{"compound": "PtHf2S2Se4", "space_group": "Cm, no. 8", "system": "+1% uniaxial deformation along [001]", "method": "GW (G0W0 from PBEsol)", "theoretical energy gap [eV]": 1.5}
{"compound": "TiHfCa3O7", "space_group": "I4mm, no. 107", "system": "pressurized to 16 GPa", "method": "DD-PBE0", "theoretical energy gap [eV]": 3.8}
{"compound": "Sn4Cu2La3", "space_group": "C2/m, no. 12", "system": "biaxial ε_∥ = -2%, (100) plane", "method": "r2SCAN+SOC", "theoretical energy gap [eV]": 0.0}
{"compound": "MnTiO3", "space_group": "R3c, no. 161", "method": "PBE0", "theoretical energy gap [eV]": 3.9}
{"compound": "CuRh5", "space_group": "P-3m1, no. 164", "method": "rVV10", "theoretical energy gap [eV]": 0.0}
{"compound": "Sr3Mg2As4", "space_group": "C2/m", "method": "TPSS", "theoretical energy gap [eV]": 0.0}
{"compound": "Bi2PbTe2Se2", "space_group": "P2/m, no. 10", "system": "-3% uniaxial deformation along [100]", "method": "r2SCAN+rVV10", "theoretical energy gap [eV]": 0.4}
{"compound": "Al5PAs3Sb", "space_group": "Imm2, no. 44", "system": "ordered Imm2 structure with 20% unlike-atom pairs", "method": "HSE06 hybrid DFT", "theoretical energy gap [eV]": 1.7}
{"compound": "GdLaGeN2O2", "space_group": "P3m1, no. 156", "method": "B3PW91", "theoretical energy gap [eV]": 3.0}
{"compound": "Sr2CoZnO2Te2", "space_group": "P3m1", "method": "HSE06 hybrid DFT", "theoretical energy gap [eV]": 1.8}
{"compound": "C28H20N2O2S2", "space_group": "P21/c, no. 14", "system": "pressurized to 0.5 GPa", "method": "HSE06+D3(BJ)", "theoretical energy gap [eV]": 1.7}
{"compound": "MoLi2S4", "space_group": "Fd-3m, no. 227", "method": "GW (G0W0 from HSE06)", "theoretical energy gap [eV]": 2.1}
{"compound": "VHfSe3Te", "space_group": "Pm, no. 6", "system": "in the unit cell of HfTaSe3Te", "method": "HSE03", "theoretical energy gap [eV]": 0.0}
{"compound": "C18H16O4S2", "space_group": "P21/c, no. 14", "system": "pressurized to 4 GPa", "method": "HSE06+D3", "theoretical energy gap [eV]": 3.4}
{"compound": "OsRuFe2P4", "space_group": "Pm", "method": "HSEsol", "theoretical energy gap [eV]": 0.0}
{"compound": "Cu3As2O8", "space_group": "P-1, no. 2", "system": "-2.25% uniaxial deformation along [100]", "method": "BEEF-vdW", "remark": "not the ground state", "theoretical energy gap [eV]": 0.0}
{"compound": "ReTiS4", "system": "ultrathin sheet", "method": "GGA-PBEsol", "theoretical energy gap [eV]": 0.0}
{"compound": "CuCo2Hf4", "space_group": "R-3m, no. 166", "method": "GGA-PBEsol", "theoretical energy gap [eV]": 0.0}
{"compound": "Sr2LuInTe4", "space_group": "P2/m", "system": "at 1 GPa", "method": "AM05", "theoretical energy gap [eV]": 0.0}
{"compound": "TiPbAs2O8", "space_group": "C2/m, no. 12", "system": "biaxial ε_∥ = +3%, (010) plane", "method": "HSE06 hybrid DFT", "theoretical energy gap [eV]": 4.2}
{"compound": "NbTl2SCl5", "space_group": "I4mm, no. 107", "method": "DD-RSH-CAM", "theoretical energy gap [eV]": 3.8}
{"compound": "ZrSnO3", "space_group": "Amm2, no. 38", "method": "HSE06 hybrid DFT", "theoretical energy gap [eV]": 2.9}
{"compound": "C12H24N2S2", "space_group": "P-1", "system": "at 1.5 GPa", "method": "HSE06+D3(BJ)", "theoretical energy gap [eV]": 2.9}
{"compound": "ZnCdTe2", "space_group": "P-4m2", "system": "+1.5% uniaxial strain along [110]", "method": "r2SCAN-L", "theoretical energy gap [eV]": 1.2}
{"compound": "Ta2Sn2O7", "space_group": "C2/m, no. 12", "system": "biaxial ε_∥ = +1%, (001) plane", "method": "HSE06 hybrid DFT", "theoretical energy gap [eV]": 2.7}
{"compound": "BaRu2BiP", "space_group": "I4mm", "method": "HSE12s", "theoretical energy gap [eV]": 0.0}
{"compound": "Zn2Mg2HgSeTe4", "space_group": "Cm, no. 8", "system": "biaxially strained by +2% in the (010) plane, cell otherwise fixed", "method": "r2SCAN meta-GGA", "theoretical energy gap [eV]": 0.6}
{"compound": "GaLuH4F2", "space_group": "I4/mmm, no. 139", "method": "B3PW91", "theoretical energy gap [eV]": 3.6}
{"compound": "Co3CuRu3", "space_group": "R3m, no. 160", "method": "r2SCAN meta-GGA", "theoretical energy gap [eV]": 0.0}
{"compound": "Sc2W", "space_group": "I4/mmm", "method": "AM05", "theoretical energy gap [eV]": 0.0}
{"compound": "Cr2GaNaO8", "space_group": "C2/m, no. 12", "method": "HSE06 hybrid DFT", "theoretical energy gap [eV]": 3.7}
{"compound": "AgPbSeF", "space_group": "P4/nmm", "system": "+2% biaxial strain in the (001) plane, other dimensions held", "method": "GGA-PBEsol", "theoretical energy gap [eV]": 1.1}